With DFT-PBEsol, we obtain for Ti4GaAlN2 [No. 187] a bulk modulus of 169 GPa.
With DFT-HSE06, we obtain for neutral interstitial Cd in ordered Cd0.25Zn0.75O [No. 4] (relative to the pure elements, supercell of 32 atoms) (remark: doubtful: it includes the strain energy of another functional's geometry) a defect formation enthalpy ΔH_f of 2.67 eV.
Calculations on a neutral missing O atom (site 1 of 8) in TiGeO4 [No. 8] (36 atoms per supercell) with DD-r²SCANH yield a theoretical largest spacing between adjacent energy levels near the Fermi level of 4.099 eV and a theoretical gap between the highest occupied and lowest unoccupied levels of 4.099 eV.
With mBEEF, we obtain for NiAgCu3 [Cm] a theoretical E_g of 0.00 eV.
With DFT (LDA), we obtain for an I-on-Te substitution in ZrInTe [No. 129] (1/8 substitution) an electronic density of states near the Fermi level (within about 0.4 eV) of 0.528 states/eV per atom.
With DFT-PBEsol, we obtain for Ca6Pt2Au [No. 162] a cell volume per atom of 31.3 Å3/atom.
With PET-MAD-S 1.6 (machine-learned potential), we obtain for a neutral Te vacancy (site 4 of 6) in HgZn5Te6 [P3m1] (36-atom cell, from the pure elements) a defect formation enthalpy ΔH_f of 1.61 eV.
Calculations on the RbMnSe2 (100) surface [No. 119] (3.9 Å thin film) with N12 yield an electronic density of states near the Fermi level (within about 0.2 eV) of 0.280 states/eV per atom, a spin polarisation near the Fermi level of 99.63 % and a maximum local spin moment of 3.480 Bohr magnetons.
Calculations on the CaMg5Se6 (010) surface [No. 12] (5.9 Å thin film) with DFT-r2SCAN yield a surface formation energy of 1.01 J/m².
Calculations on Ta4Mo2Zn3Ga [No. 38] with SG4 yield an electronic density of states near the Fermi level (within about 0.4 eV) of 0.449 states/eV per atom.
With HSE12s, we obtain for ordered Cd0.5Zn0.5Se [No. 31] a directionally averaged hole effective mass (harmonic mean) of 0.352 m0.
With vdW-DF2, we obtain for Cd4LaLi [No. 51] an electronic density of states near the Fermi level (within about 0.4 eV) of 0.582 states/eV per atom.